Compound	Symmetry	Method	Result
MgNi5Al4	P4/mmm	r2SCAN meta-GGA	single-crystal elastic constant C11 196 GPa; single-crystal elastic constant C12 126 GPa; single-crystal elastic constant C13 131 GPa; single-crystal elastic constant C33 179 GPa; single-crystal elastic constant C44 117 GPa; single-crystal elastic constant C66 116 GPa
Ba5SnTe6 (barium tin telluride)	C2/m	r²SCAN+rVV10	single-crystal elastic constant C46 12.4 GPa
C8H5BrO4	P-1	r²SCAN+rVV10	single-crystal elastic constant C45 9.4 GPa; single-crystal elastic constant C46 8.0 GPa; single-crystal elastic constant C56 6.8 GPa
CsBeH3 (cesium beryllium hydride)	C2/m	r2SCAN meta-GGA	single-crystal elastic constant C46 -2.1 GPa
La2Pt2Sn intermetallic	P4/mbm	r2SCAN meta-GGA	single-crystal elastic constant C11 119 GPa; single-crystal elastic constant C12 75.1 GPa; single-crystal elastic constant C13 76.6 GPa; single-crystal elastic constant C33 132 GPa; single-crystal elastic constant C44 38.8 GPa; single-crystal elastic constant C66 41.0 GPa
MgPdF4	Cmmm	r2SCAN meta-GGA	single-crystal elastic constant C44 50.9 GPa; single-crystal elastic constant C55 19.2 GPa; single-crystal elastic constant C66 8.5 GPa
barium tellurite	P21/m	r2SCAN meta-GGA	single-crystal elastic constant C11 82.7 GPa; single-crystal elastic constant C12 41.2 GPa; single-crystal elastic constant C13 29.7 GPa; single-crystal elastic constant C22 87.7 GPa; single-crystal elastic constant C23 24.6 GPa; single-crystal elastic constant C33 79.5 GPa
lead zirconium oxide	Pnma	r2SCAN meta-GGA	single-crystal elastic constant C44 75.6 GPa; single-crystal elastic constant C55 77.4 GPa; single-crystal elastic constant C66 78.6 GPa